According to HSE06 hybrid DFT, Mo on Ti's site in tetragonal PbTiO3 in P4mm has a classical activation energy for non-radiative electron capture by a centre of charge +2 of 0.15 eV.